Simulation summary

RPBE run on Al-site Ti at the [1-10] symmetric tilt Σ3 (112) grain boundary in CsCl-type NiAl, areal solute density 1/0.80 nm⁻² (remark: not checked against measurements) finished: minimum segregation energy over all sites, relative to a substitutional site in bulk NiAl (negative if bound) = -0.05 eV